formula; symmetry; system; method; remark; result
amorphous SiO2 surface with an OH density of 4.1 nm⁻²; -; "reaction O-H* + WCl5 → O-WCl4* + HCl at a full inhibitor layer of acetic acid (bound by AcOH + OH* → C2H3O2* + H2O; 3.4 per nm²), slab cell with a surface area of 1.45 nm²"; rev-vdW-DF2//r2SCAN+rVV10; "not checked against measurements; one patch of a glass that a learned potential made; the slab has a lower form"; "TS energy relative to separated reactants 1.53 eV; activation energy from the adsorbed state 2.61 eV; shift of the transition-state energy by the inhibitor, inhibited less uninhibited surface, each at its best site 1.88 eV; adsorbed-product state energy with respect to the isolated reactants 1.27 eV; reaction energy from the separated reactants to the separated products 0.02 eV"
HfO2; Pca21; Na on Hf's site; DD-RSH-CAM; a charge may not be stable; "(+/0) defect level above the top of the valence band 1.61 eV; (+/0) defect level below the bottom of the conduction band 5.49 eV; (0/-) defect level above the top of the valence band 1.83 eV; (0/-) defect level below the bottom of the conduction band 5.27 eV"